Relaxed structures from a DFT study of an O vacancy near the interface of orthorhombic Hf0.5Zr0.5O2(100) on amorphous Al2O3

They can include metastable forms and reference structures, such as a clean host or a free molecule. Learned potentials proposed many of the starting structures, and made any amorphous part.

A periodic cell (Al54Hf25O180Zr25, charge +2), relaxed in r2SCAN:
284
Lattice="11.3069 0 0 0.0483 11.343 0 0 0 24.4208" pbc="T T T"
O 7.05 3.89 0.116
O 3.614 8.192 0.069
O 4.431 10.773 0.11
O 6.1 1.571 0.197
O 1.389 3.406 0.175
O 8.594 6.227 0.165
O 6.872 8.638 0.269
O 9.999 10.193 0.275
O 8.894 2.157 0.441
O 4.545 4.295 0.395
O 1.713 10.889 0.521
O 11.121 6.514 0.57
Zr 4.147 6.398 1.032
Zr 1.894 1.633 1.142
Zr 6.355 11.062 1.054
Zr 8.789 4.296 1.187
Zr 11.105 8.453 1.214
Hf 1.09 5.068 1.455
Hf 3.252 9.704 1.467
Hf 9.87 0.659 1.571
Hf 5.512 2.961 1.587
Hf 7.655 7.36 1.593
O 3.744 1.767 1.889
O 10.612 3.994 2.009
O 6.03 6.204 1.981
O 1.56 8.522 2.01
O 8.172 10.93 1.964
O 9.496 7.968 2.426
O 0.416 1.151 2.504
O 2.822 5.643 2.523
O 5.065 10.196 2.513
O 7.325 3.406 2.611
O 3.882 7.982 2.7
O 6.047 1.182 2.783
O 1.617 3.419 2.786
O 8.395 5.694 2.808
O 10.617 10.268 2.775
O 0.399 6.313 3.147
O 2.622 10.896 3.117
O 9.38 1.75 3.224
O 7.14 8.569 3.205
O 4.893 3.989 3.273
Zr 4.308 0.623 3.79
Zr 11.144 2.906 3.796
Zr 2.125 7.413 3.795
Zr 8.855 9.706 3.768
Zr 6.608 5.147 3.851
Hf 7.555 1.854 4.14
Hf 3.066 4.1 4.139
Hf 9.911 6.365 4.119
Hf 5.325 8.66 4.114
Hf 0.809 10.906 4.112
O 3.159 2.034 4.636
O 5.419 6.597 4.614
O 0.923 8.848 4.608
O 9.989 4.337 4.655
O 7.723 11.125 4.65
O 0.138 1.292 5.135
O 2.41 5.833 5.14
O 9.226 8.11 5.106
O 6.922 3.576 5.201
O 4.681 10.389 5.156
O 5.803 1.31 5.404
O 1.303 3.561 5.411
O 8.097 5.851 5.377
O 3.561 8.127 5.368
O 10.357 10.385 5.392
O 8.831 2.034 5.841
O 11.122 6.562 5.838
O 6.593 8.838 5.834
O 2.086 11.08 5.826
O 4.313 4.287 5.869
Zr 1.948 1.8 6.433
Zr 8.741 4.108 6.441
Zr 4.228 6.364 6.42
Zr 11.012 8.638 6.414
Zr 6.506 10.905 6.431
Hf 9.981 0.626 6.738
Hf 7.772 7.431 6.729
Hf 5.488 2.887 6.772
Hf 0.969 5.143 6.753
Hf 3.262 9.695 6.763
O 6.085 6.245 7.227
O 3.786 1.709 7.302
O 10.585 3.979 7.299
O 1.547 8.566 7.276
O 8.33 10.811 7.305
O 0.459 1.111 7.745
O 2.748 5.661 7.728
O 7.271 3.409 7.781
O 9.541 7.954 7.774
O 5.056 10.197 7.824
O 6.152 1.15 8.048
O 8.457 5.682 7.989
O 3.909 7.956 8.002
O 10.667 10.207 8.009
O 1.616 3.392 8.059
O 9.406 1.753 8.484
O 4.903 3.978 8.504
O 0.389 6.283 8.465
O 7.175 8.504 8.467
O 2.688 10.803 8.498
Zr 6.631 5.166 9.03
Zr 2.134 7.385 9.027
Zr 4.398 0.58 9.069
Zr 11.112 2.863 9.072
Zr 8.861 9.714 9.092
Hf 0.829 10.823 9.306
Hf 7.612 1.856 9.432
Hf 3.102 4.014 9.382
Hf 9.895 6.399 9.365
Hf 5.393 8.586 9.421
O 5.373 6.541 9.83
O 3.202 1.973 9.939
O 0.936 8.81 9.905
O 10.056 4.368 9.98
O 7.718 11.169 9.969
O 0.198 1.191 10.32
O 2.437 5.734 10.264
O 7 3.589 10.368
O 9.308 8.119 10.426
O 8.063 5.897 10.543
O 4.745 10.338 10.528
O 10.318 10.435 10.619
O 5.747 1.346 10.721
O 1.312 3.478 10.727
O 3.534 8.07 10.678
O 6.775 8.891 11.02
O 8.893 2.023 11.159
O 4.351 4.24 11.224
O 11.128 6.606 11.19
O 2.115 10.914 11.191
Zr 1.899 1.554 11.545
Zr 8.64 4.175 11.653
Zr 4.117 6.285 11.656
Zr 11.077 8.757 11.655
Zr 6.534 10.871 11.72
Hf 0.833 5.061 11.901
Hf 7.893 7.433 11.967
Hf 3.41 9.557 12.128
Hf 10.021 0.611 12.165
Hf 5.353 2.758 12.194
O 5.924 6.821 12.371
O 10.474 4.11 12.642
O 8.463 10.675 12.691
O 3.459 1.96 12.767
O 2.374 5.952 12.755
O 1.524 8.548 12.795
O 0.409 1.612 12.945
O 7.097 3.432 12.958
O 8.358 5.727 13.085
O 9.692 8.092 13.132
O 11.12 10.36 13.115
O 6.188 0.96 13.225
O 5.217 9.843 13.214
O 3.839 7.732 13.461
O 7.394 8.287 13.823
O 9.427 1.954 13.885
Al 10.991 2.956 13.911
O 1.406 3.874 13.861
Al 5.652 7.803 13.916
O 2.877 10.468 13.908
O 4.439 3.822 14.122
Al 2.123 7.188 14.058
Al 8.692 9.522 14.077
Al 2.926 2.908 14.177
Al 1.208 9.944 14.193
Al 7.89 2.676 14.314
O 0.331 6.362 14.483
Al 7.709 5.705 14.713
Al 10.204 7.367 14.732
O 5.972 6.088 14.848
Al 6.401 0.341 14.854
Al 4.223 9.962 15.013
Al 4.506 5.173 15.209
O 8.145 4.103 15.347
O 1.582 8.446 15.293
O 7.795 10.573 15.259
Al 1.01 4.939 15.383
O 2.783 5.82 15.382
O 10.048 9.064 15.402
O 6.97 1.839 15.518
O 10.881 3.805 15.547
O 5.282 8.531 15.511
O 2.364 2.165 15.573
O 0.79 11.017 15.632
O 8.904 6.627 15.693
O 5.067 11.336 15.821
Al 1.664 0.95 16.51
Al 9.432 3.872 16.534
O 3.245 9.951 16.54
Al 11.026 9.998 16.569
Al 2.206 8.663 16.949
O 4.46 4.883 16.971
Al 6.12 8.157 17.02
Al 8.219 10.315 16.951
Al 7.324 1.999 17.203
O 1.18 5.201 17.23
O 9.082 2.293 17.28
O 7.867 8.63 17.32
O 9.82 10.909 17.438
Al 2.928 5.672 17.454
Al 4.345 11.008 17.501
O 6.653 6.476 17.557
Al 8.626 6.907 17.557
O 7.275 0.295 17.746
O 0.467 1.431 17.753
O 9.064 5.029 17.79
O 3.068 7.395 17.782
O 0.723 9.215 17.809
O 2.812 0.685 17.863
O 5.353 9.429 17.943
O 6.505 3.253 17.987
Al 5.909 4.863 17.965
O 10.383 7.166 18.114
Al 10.113 1.187 18.253
Al 0.239 5.883 18.567
O 5.056 0.228 19.075
Al 1.648 1.153 19.162
Al 11.282 8.355 19.233
O 3.124 5.378 19.304
Al 6.92 0.111 19.463
Al 9.003 4.98 19.547
O 1.179 7.031 19.512
O 8.263 6.663 19.632
Al 5.017 9.283 19.642
Al 3.063 7.269 19.742
O 10.202 2.234 19.759
O 1.666 2.923 19.754
O 10.777 4.859 19.834
O 5.896 4.986 19.762
O 8.851 0.25 19.932
O 5.028 7.518 19.852
O 3.224 9.222 19.871
O 0.54 11.237 19.917
O 9.723 8.969 20.03
Al 3.085 3.908 20.241
Al 6.45 6.567 20.169
O 4.471 2.837 20.285
O 6.854 1.641 20.358
Al 0.083 3.296 20.435
O 8.137 3.761 20.383
O 6.526 9.992 20.369
O 2.732 0.59 20.534
Al 4.417 1.085 20.456
Al 6.277 3.375 20.497
Al 8.63 2.006 20.639
Al 10.294 10.6 20.561
Al 2.022 10.265 20.721
O 0.707 8.998 20.914
Al 8.639 7.919 21.115
O 7.141 6.969 21.719
O 2.986 7.205 21.777
O 5 0.297 21.96
O 2.647 4.266 21.977
O 0.23 2.839 22.138
Al 6.386 10.351 22.135
Al 0.244 7.888 22.206
O 6.205 3.446 22.315
O 9.833 7.327 22.279
O 7.99 9.191 22.263
O 10.358 10.789 22.317
O 8.768 2.046 22.401
O 2.71 10.102 22.427
O 0.546 6.153 22.5
O 5.298 8.955 22.463
Al 2.236 5.867 22.676
Al 3.601 8.571 22.759
Al 1.819 2.988 22.934
Al 3.635 0.128 23.098
Al 6.47 7.78 23.142
Al 8.912 10.293 23.262
O 2.699 1.566 23.418
Al 10.199 2.508 23.415
Al 7.36 2.321 23.548
Al 10.172 6.004 23.514
O 7.384 11.184 23.463
Al 5.774 4.626 23.556
O 5.476 6.359 23.64
O 0.51 8.858 23.661
O 9.94 4.259 23.754
Al 0.29 10.707 23.754
O 11.145 1.143 24.246
O 2.43 5.832 24.409

A periodic cell (Al54Hf25O180Zr25), relaxed in r2SCAN:
284
Lattice="11.3069 0 0 0.0483 11.343 0 0 0 24.4208" pbc="T T T"
O 2.476 5.799 0.036
O 6.142 1.654 0.117
O 7.138 3.993 0.059
O 3.591 8.177 0.113
O 7.597 8.702 0.115
O 4.439 10.776 0.102
O 1.366 3.378 0.176
O 4.716 4.521 0.228
O 8.7 6.127 0.228
O 10.01 10.075 0.372
O 8.937 2.165 0.481
O 1.727 10.88 0.474
O 11.187 6.471 0.574
Zr 1.904 1.601 1.139
Zr 4.175 6.427 1.116
Zr 6.344 11.197 1.052
Zr 8.841 4.228 1.24
Zr 11.095 8.371 1.301
Hf 5.514 3.094 1.493
Hf 1.132 5.053 1.493
Hf 7.573 7.226 1.549
Hf 3.246 9.727 1.488
Hf 9.86 0.63 1.559
O 3.77 1.845 1.781
O 8.143 10.98 1.944
O 10.671 4.032 2.037
O 1.569 8.574 2.055
O 5.96 6.15 2.241
O 0.4 1.154 2.48
O 9.466 7.919 2.456
O 5.077 10.25 2.491
O 7.306 3.423 2.576
O 2.837 5.658 2.584
O 6.04 1.254 2.723
O 3.892 8.024 2.729
O 1.646 3.412 2.801
O 8.376 5.682 2.824
O 10.584 10.272 2.825
O 0.403 6.385 3.129
O 7.109 8.565 3.102
O 2.624 10.993 3.077
O 9.387 1.791 3.197
O 4.874 3.949 3.244
Zr 4.337 0.672 3.778
Zr 11.155 2.918 3.807
Zr 2.136 7.442 3.834
Zr 8.815 9.693 3.76
Zr 6.599 5.154 3.928
Hf 7.566 1.867 4.121
Hf 9.9 6.394 4.121
Hf 5.356 8.685 4.133
Hf 0.804 10.93 4.122
Hf 3.082 4.115 4.171
O 3.164 2.046 4.645
O 9.996 4.352 4.638
O 0.949 8.892 4.614
O 7.704 11.149 4.612
O 5.457 6.646 4.697
O 0.154 1.316 5.136
O 9.223 8.137 5.111
O 4.689 10.425 5.135
O 6.942 3.556 5.212
O 2.42 5.859 5.169
O 5.789 1.34 5.381
O 1.309 3.594 5.414
O 8.118 5.867 5.399
O 3.588 8.141 5.364
O 10.363 10.414 5.392
O 8.852 2.048 5.814
O 4.358 4.315 5.845
O 11.126 6.591 5.822
O 6.636 8.89 5.811
O 2.084 11.102 5.84
Zr 1.937 1.842 6.449
Zr 11.034 8.688 6.429
Zr 8.768 4.119 6.454
Zr 4.256 6.394 6.457
Zr 6.504 10.965 6.463
Hf 3.284 9.702 6.744
Hf 9.994 0.648 6.754
Hf 5.516 2.899 6.807
Hf 0.987 5.197 6.768
Hf 7.793 7.478 6.752
O 6.122 6.308 7.238
O 1.577 8.507 7.214
O 10.616 4.012 7.282
O 8.352 10.84 7.282
O 3.752 1.745 7.35
O 2.763 5.71 7.744
O 0.462 1.169 7.759
O 7.285 3.461 7.77
O 9.574 7.992 7.774
O 5.076 10.237 7.822
O 6.138 1.202 8.021
O 8.484 5.726 7.994
O 3.955 7.982 7.994
O 10.738 10.263 7.994
O 1.671 3.445 8.058
O 4.92 4.115 8.445
O 9.407 1.797 8.463
O 0.403 6.311 8.473
O 7.207 8.556 8.477
O 2.708 10.596 8.508
Zr 6.647 5.238 9.035
Zr 2.15 7.484 9.021
Zr 4.172 0.613 9.109
Zr 11.146 2.89 9.066
Zr 8.963 9.749 9.072
Hf 7.593 1.868 9.416
Hf 3.145 4.157 9.382
Hf 9.918 6.41 9.383
Hf 5.413 8.695 9.424
Hf 0.914 10.968 9.407
O 5.412 6.653 9.836
O 10.043 4.381 9.949
O 0.948 8.842 9.902
O 7.779 11.157 9.93
O 3.653 2.304 10.202
O 6.97 3.627 10.317
O 2.451 5.853 10.283
O 0.025 1.295 10.443
O 9.317 8.147 10.424
O 8.072 5.92 10.549
O 4.75 10.438 10.597
O 10.371 10.451 10.612
O 5.891 1.335 10.728
O 1.358 3.56 10.656
O 3.555 8.203 10.688
O 6.721 8.927 11.076
O 8.811 2.044 11.171
O 4.406 4.461 11.238
O 11.152 6.625 11.207
O 2.049 10.868 11.328
Zr 1.959 1.639 11.355
Zr 8.628 4.158 11.645
Zr 11.119 8.795 11.644
Zr 4.146 6.435 11.651
Zr 6.64 10.957 11.706
Hf 0.887 5.104 11.915
Hf 7.899 7.464 11.95
Hf 5.272 2.821 12.019
Hf 10.091 0.672 12.145
Hf 3.456 9.696 12.164
O 5.969 6.792 12.417
O 10.516 4.128 12.579
O 3.514 1.886 12.745
O 8.503 10.649 12.657
O 2.442 6.001 12.788
O 1.543 8.557 12.835
O 0.442 1.625 12.948
O 6.995 3.593 12.9
O 8.447 5.757 13.063
O 9.689 8.109 13.09
O 11.105 10.358 13.146
O 6.509 1.153 13.209
O 5.329 10.218 13.41
O 3.926 7.87 13.478
O 9.376 1.997 13.794
O 7.4 8.282 13.83
Al 10.966 2.961 13.859
O 1.418 3.882 13.862
Al 5.718 7.677 14.002
Al 8.714 9.521 14.048
O 2.889 10.453 13.992
Al 7.677 2.475 14.12
Al 2.899 2.816 14.129
O 4.381 3.775 14.125
Al 2.148 7.226 14.062
Al 1.211 9.935 14.187
O 0.336 6.351 14.44
Al 7.675 5.532 14.602
Al 10.161 7.293 14.625
Al 6.313 0.21 14.723
O 5.964 6.007 14.855
Al 4.252 9.922 15.051
Al 4.473 5.102 15.204
O 7.799 10.537 15.239
O 8.046 3.956 15.267
O 1.586 8.422 15.323
Al 0.996 4.926 15.351
O 2.786 5.832 15.41
O 10.04 8.965 15.407
O 6.914 1.703 15.499
O 10.832 3.823 15.51
O 5.326 8.48 15.549
O 2.34 2.126 15.565
O 8.896 6.495 15.6
O 0.778 10.96 15.662
O 5.074 11.296 15.882
Al 9.337 3.84 16.444
Al 1.652 0.908 16.499
O 3.281 9.867 16.592
Al 11.016 9.909 16.56
Al 8.21 10.293 16.923
O 4.465 4.866 16.978
Al 2.216 8.604 16.966
Al 7.289 1.929 17.139
Al 6.154 8.119 17.054
O 9.058 2.263 17.22
O 1.156 5.172 17.217
O 7.906 8.586 17.29
Al 2.917 5.631 17.444
Al 8.624 6.843 17.362
O 9.824 10.862 17.435
O 6.72 6.438 17.538
Al 4.341 10.982 17.514
O 7.309 0.251 17.787
O 0.46 1.388 17.755
O 8.962 4.992 17.773
O 3.066 7.342 17.828
O 0.712 9.132 17.816
O 2.769 0.613 17.866
O 6.496 3.192 17.938
Al 5.949 4.819 17.923
O 5.389 9.374 17.995
Al 10.096 1.178 18.147
O 10.288 7.076 18.189
Al 0.194 5.799 18.564
O 5.039 0.26 19.037
Al 1.605 1.065 19.172
Al 11.313 8.299 19.245
O 3.089 5.31 19.314
Al 6.863 0.071 19.482
Al 8.926 4.93 19.546
O 1.147 6.934 19.509
O 10.133 2.091 19.735
O 5.864 4.896 19.703
Al 4.998 9.162 19.661
O 1.609 2.842 19.76
O 10.709 4.753 19.8
Al 3.036 7.177 19.764
O 5.043 7.425 19.934
O 3.213 9.125 19.892
O 8.138 6.545 20.044
O 9.772 8.952 19.97
O 0.487 11.162 20.007
O 8.712 0.14 20.076
O 4.411 2.794 20.313
O 8.098 3.66 20.334
Al 3.018 3.843 20.253
Al 4.376 1.045 20.446
O 6.761 1.59 20.41
Al 11.31 3.185 20.409
Al 6.33 6.373 20.43
O 6.394 9.994 20.422
O 2.704 0.499 20.511
Al 6.221 3.322 20.502
Al 8.554 1.913 20.649
Al 10.2 10.581 20.637
Al 2.007 10.18 20.745
O 0.747 8.872 20.939
Al 8.854 7.876 21.015
O 3.036 7.112 21.835
O 4.895 0.293 21.985
O 2.579 4.203 21.976
O 0.161 2.748 22.111
O 7.839 8.786 22.112
O 6.507 6.265 22.159
Al 6.218 10.368 22.151
O 6.213 3.535 22.302
O 9.868 7.267 22.307
Al 0.288 7.835 22.278
O 8.7 2.038 22.409
O 2.72 10.02 22.425
O 10.153 10.462 22.398
O 0.574 6.094 22.527
O 5.316 8.88 22.58
Al 2.254 5.787 22.731
Al 3.605 8.512 22.809
Al 1.733 2.94 22.926
Al 3.542 0.087 23.129
Al 6.653 7.817 23.165
O 2.636 1.539 23.394
Al 10.142 2.438 23.425
Al 7.276 2.504 23.433
O 7.311 10.969 23.417
Al 6.067 4.998 23.453
Al 8.699 9.818 23.48
Al 10.223 5.925 23.557
O 9.98 4.193 23.749
O 0.542 8.789 23.722
Al 0.172 10.599 23.78
O 11.082 1.04 24.183
O 5.953 6.741 24.383

A periodic cell (Al54Hf25O180Zr25, charge +1, net moment 1 μB), relaxed in r2SCAN:
284
Lattice="11.3069 0 0 0.0483 11.343 0 0 0 24.4208" pbc="T T T"
O 6.214 1.559 0.112
O 7.101 3.945 0.089
O 3.62 8.18 0.083
O 7.443 8.711 0.148
O 4.48 10.754 0.072
O 1.375 3.41 0.181
O 4.675 4.465 0.243
O 8.608 6.067 0.297
O 10.065 10.184 0.352
O 8.956 2.179 0.46
O 1.812 10.993 0.489
O 11.2 6.441 0.725
Zr 4.134 6.39 1.05
Zr 6.413 11.058 0.972
Zr 1.907 1.645 1.137
Zr 11.046 8.428 1.169
Zr 8.826 4.21 1.253
Hf 3.231 9.709 1.449
Hf 9.868 0.636 1.53
Hf 5.526 3.012 1.474
Hf 1.127 5.028 1.496
Hf 7.513 7.214 1.557
O 3.784 1.794 1.789
O 1.523 8.555 2.026
O 8.177 10.944 1.962
O 10.66 3.991 2.064
O 5.913 6.145 2.25
O 9.46 7.903 2.421
O 0.402 1.125 2.475
O 5.075 10.188 2.458
O 7.298 3.381 2.584
O 2.846 5.606 2.552
O 6.059 1.184 2.711
O 3.855 7.986 2.717
O 1.652 3.356 2.804
O 10.596 10.238 2.812
O 8.346 5.658 2.853
O 7.1 8.543 3.129
O 2.633 10.92 3.105
O 9.384 1.758 3.208
O 4.88 3.89 3.238
O 0.43 6.259 3.236
Zr 4.345 0.62 3.73
Zr 8.831 9.645 3.718
Zr 11.15 2.875 3.8
Zr 2.103 7.407 3.793
Zr 6.569 5.108 3.907
Hf 7.554 1.815 4.094
Hf 3.083 4.07 4.145
Hf 9.896 6.343 4.098
Hf 5.316 8.64 4.095
Hf 0.804 10.876 4.09
O 3.177 1.998 4.633
O 0.929 8.836 4.631
O 7.718 11.092 4.623
O 9.99 4.307 4.665
O 5.435 6.608 4.706
O 0.152 1.256 5.125
O 9.214 8.08 5.098
O 4.684 10.375 5.12
O 6.943 3.506 5.207
O 2.428 5.815 5.163
O 5.802 1.28 5.376
O 1.316 3.535 5.417
O 8.093 5.812 5.405
O 3.551 8.118 5.377
O 10.356 10.356 5.404
O 8.845 1.995 5.83
O 4.365 4.279 5.847
O 6.61 8.829 5.813
O 2.082 11.054 5.828
O 11.107 6.545 5.856
Zr 1.958 1.766 6.416
Zr 8.755 4.069 6.43
Zr 4.225 6.361 6.426
Zr 11.01 8.616 6.408
Zr 6.513 10.88 6.396
Hf 9.986 0.596 6.722
Hf 0.974 5.13 6.74
Hf 7.769 7.408 6.718
Hf 3.261 9.682 6.746
Hf 5.507 2.854 6.757
O 3.796 1.689 7.295
O 10.597 3.959 7.301
O 6.087 6.24 7.257
O 1.546 8.552 7.285
O 8.329 10.794 7.301
O 0.463 1.09 7.742
O 2.75 5.632 7.741
O 7.275 3.388 7.782
O 9.531 7.937 7.771
O 5.055 10.181 7.807
O 6.161 1.13 8.035
O 8.464 5.656 7.993
O 3.908 7.94 8.006
O 10.666 10.184 8.018
O 1.625 3.366 8.058
O 9.413 1.741 8.482
O 4.907 3.955 8.496
O 0.393 6.268 8.467
O 7.172 8.495 8.461
O 2.693 10.793 8.499
Zr 4.402 0.567 9.05
Zr 6.631 5.152 9.02
Zr 2.133 7.371 9.024
Zr 11.12 2.848 9.059
Zr 8.858 9.7 9.079
Hf 9.894 6.386 9.349
Hf 0.832 10.815 9.294
Hf 7.617 1.846 9.416
Hf 3.105 4.005 9.368
Hf 5.392 8.573 9.409
O 5.374 6.53 9.834
O 3.211 1.96 9.936
O 0.946 8.804 9.905
O 10.065 4.356 9.98
O 7.724 11.163 9.964
O 0.204 1.177 10.322
O 2.442 5.722 10.267
O 7.007 3.574 10.367
O 9.316 8.107 10.416
O 8.065 5.889 10.533
O 4.752 10.325 10.525
O 10.319 10.427 10.62
O 5.751 1.337 10.707
O 1.319 3.468 10.724
O 3.535 8.061 10.681
O 6.788 8.889 11.009
O 8.9 2.013 11.157
O 4.363 4.232 11.221
O 11.137 6.602 11.187
O 2.123 10.902 11.197
Zr 1.908 1.546 11.536
Zr 8.65 4.162 11.635
Zr 11.088 8.754 11.639
Zr 4.125 6.274 11.652
Zr 6.542 10.864 11.701
Hf 0.839 5.056 11.892
Hf 7.897 7.427 11.948
Hf 3.418 9.547 12.124
Hf 10.035 0.609 12.158
Hf 5.359 2.744 12.182
O 5.928 6.833 12.36
O 10.479 4.109 12.64
O 8.465 10.68 12.693
O 3.458 1.965 12.767
O 2.381 5.941 12.751
O 1.529 8.543 12.795
O 0.419 1.617 12.942
O 7.102 3.416 12.954
O 8.361 5.717 13.061
O 9.694 8.097 13.109
O 11.13 10.357 13.112
O 6.158 0.94 13.206
O 5.233 9.815 13.22
O 3.842 7.724 13.461
O 7.409 8.269 13.824
O 9.443 1.955 13.887
Al 10.996 2.962 13.915
O 1.4 3.878 13.874
Al 5.655 7.818 13.905
O 2.89 10.46 13.909
O 4.433 3.824 14.13
Al 2.131 7.182 14.052
Al 8.691 9.519 14.07
Al 2.923 2.91 14.177
Al 1.218 9.939 14.189
Al 7.91 2.681 14.31
O 0.341 6.367 14.46
Al 7.695 5.699 14.675
Al 10.225 7.374 14.682
Al 6.398 0.325 14.832
O 5.965 6.086 14.819
Al 4.227 9.956 15.022
Al 4.495 5.184 15.204
O 8.138 4.112 15.341
O 1.597 8.442 15.292
O 7.79 10.56 15.255
Al 1.004 4.952 15.386
O 2.77 5.823 15.379
O 10.058 9.053 15.391
O 6.995 1.812 15.486
O 5.289 8.528 15.516
O 2.353 2.161 15.569
O 10.864 3.832 15.557
O 8.935 6.607 15.633
O 0.795 11.01 15.628
O 5.074 11.334 15.822
Al 1.649 0.951 16.509
Al 9.409 3.901 16.549
O 3.258 9.946 16.55
Al 11.021 10.001 16.566
O 4.461 4.927 16.966
Al 6.126 8.16 17.024
Al 2.215 8.659 16.951
Al 8.216 10.328 16.951
Al 7.323 1.99 17.173
O 1.158 5.242 17.232
O 9.076 2.311 17.271
O 7.882 8.632 17.291
Al 8.621 6.908 17.413
O 9.814 10.936 17.407
Al 2.922 5.689 17.468
O 6.714 6.478 17.481
Al 4.34 11.023 17.509
O 7.275 0.3 17.753
O 0.451 1.428 17.751
O 8.999 5.066 17.812
O 3.1 7.408 17.784
O 0.719 9.203 17.795
O 2.787 0.679 17.858
O 6.492 3.262 17.882
Al 5.94 4.88 17.918
O 5.377 9.435 17.965
O 10.294 7.159 18.203
Al 10.095 1.203 18.251
Al 0.215 5.9 18.587
O 5.046 0.294 19.051
Al 1.624 1.16 19.165
O 3.101 5.391 19.308
Al 11.319 8.391 19.266
Al 6.886 0.148 19.474
O 1.19 7.049 19.472
Al 8.963 5.018 19.585
O 10.167 2.256 19.746
O 1.636 2.931 19.739
O 5.841 4.938 19.689
Al 5.024 9.246 19.654
O 10.748 4.863 19.831
Al 3.043 7.27 19.77
O 9.73 9.148 19.807
O 8.079 6.616 19.926
O 5.046 7.5 19.909
O 3.227 9.215 19.861
O 8.807 0.299 19.951
O 0.498 11.291 19.977
Al 3.024 3.94 20.267
O 6.803 1.675 20.364
O 4.408 2.866 20.357
Al 0.056 3.3 20.434
O 8.094 3.772 20.363
Al 6.303 6.42 20.421
O 6.475 10.046 20.405
O 2.717 0.585 20.501
Al 4.386 1.109 20.456
Al 6.223 3.389 20.534
Al 8.592 2.038 20.637
Al 10.245 10.672 20.612
Al 2.024 10.266 20.733
Al 8.909 7.941 20.807
O 0.71 9.002 20.923
O 2.972 7.195 21.791
O 2.454 4.365 21.943
O 4.952 0.343 21.975
O 0.196 2.831 22.126
O 6.447 6.207 22.136
O 7.872 8.594 22.058
Al 6.241 10.38 22.143
O 6.221 3.497 22.329
O 8.747 2.091 22.398
Al 0.035 8.167 22.378
O 2.779 10.12 22.386
O 10.24 10.42 22.357
O 0.317 6.375 22.514
O 5.313 8.883 22.515
Al 2.025 5.969 22.672
Al 3.576 8.569 22.782
Al 1.778 3.026 22.93
Al 3.594 0.156 23.134
Al 6.608 7.772 23.123
O 2.715 1.637 23.377
Al 7.317 2.475 23.447
Al 10.183 2.53 23.422
O 7.427 10.852 23.361
Al 6.035 4.954 23.459
O 9.873 7.935 23.477
Al 8.809 9.541 23.463
Al 10.171 6.091 23.731
O 0.82 8.982 23.738
O 10.002 4.286 23.789
Al 0.248 10.705 23.776
O 11.137 1.121 24.171
O 2.39 5.846 24.388
O 5.923 6.68 24.357
